First-principles data

r2SCAN+rVV10 with HSE06 band edges run on SrCa2Te3 (space group Immm), Sr vacancy finished: unpaired electrons (charge -1) = 1, unpaired electrons (charge -2) = 0.00
r2SCAN with HSE06 band edges run on Sr2(NO3)(OH)3 (space group P-62m), F on O's site, site 3f at 0.81 0 0 finished: unpaired electrons (charge +1) = 0.00, unpaired electrons (charge 0) = 1, unpaired electrons (charge -1) = 0.00
r2SCAN with HSE06 band edges run on K2Na4Be2O5 (space group P42/mnm), O vacancy, site 2a at 0 0 0 (remark: further charges may be stable) finished: unpaired electrons (charge +2) = 0.00, unpaired electrons (charge +1) = 1, unpaired electrons (charge 0) = 0.00
r2SCAN with HSE06 band edges run on Mg2HgS3 (space group Fdd2), Li dopant on a Hg site finished: unpaired electrons (charge +1) = 0.00, unpaired electrons (charge 0) = 1, unpaired electrons (charge -1) = 0.00